Computed values

Crystal, System, Method, Remark, Result
gas-phase electron-impact dissociative ionization e + CH2=CF → CH2C⁺ + F + 2e, parent molecule: 1-fluorovinyl radical, CCSD(T)//ωB97X-D3(BJ), not checked against measurements, thermochemical threshold energy at 0 K 15.15 eV
bare molybdenum(110), "reaction Mo(cht)(CO)3 → Mo(cht)(CO)3* (between the inhibitors; Mo(cht)(CO)3 = tricarbonyl(cycloheptatriene)molybdenum) at a full inhibitor layer of ethanol (bound by EtOH → C2H5O* + ½ H2; 5.9 per nm²), 1.54 nm² cell, gas at 10 Pa", transition-state theory on r²SCAN+rVV10, "not checked against measurements; from a constrained structure, not a true saddle; the inhibitors move aside, over an unknown barrier; the top may be a constrained point on the way into the layer; with estimated vibrations", Arrhenius activation energy of the reaction from the adsorbed state (250 °C) 1.49 eV; log10 of the prefactor of the reaction from the adsorbed state in s⁻¹ (250 °C) 10.1; log10 of the rate constant of the reaction from the adsorbed state in s⁻¹ (250 °C) -4.3; log10 of the reverse rate constant in s⁻¹ (250 °C) -25.9; log10 of the reaction probability per collision (250 °C) -17.9
seventh intermediate in the aqueous cleavage of the Si-N bond of Si(NH2)3-NH2 (a cluster model of silicon nitride) by water (helped by H2PO4⁻), "3 further explicit waters, etchant at 1 mol/L, associative path; at this point: adduct", B3LYP-D4/C-PCM, -, Si-N distance (bond to the leaving group) 1.996 Å; Si-O distance (new bond) 1.660 Å; angle between the new bond and the bond to the leaving group 88 degrees
HF2⁻-mediated Ge–Si bond scission in the SiGe model cluster GeH(SiH3)F-SiH3 in water, "3 further explicit waters, etchant at 1 mol/L, associative path", PBE0-D3(BJ)/SMD//B3LYP-D4, "this method missed its lab check; the change with temperature is unreliable; rough, as its top isn't a saddle; ωB97M-V's barriers for Ge and SiGe are far above those from measured etch rates", "log10 of the Eyring rate per bond in s⁻¹ (80 °C, 1 mol/L of etchant) -10.8"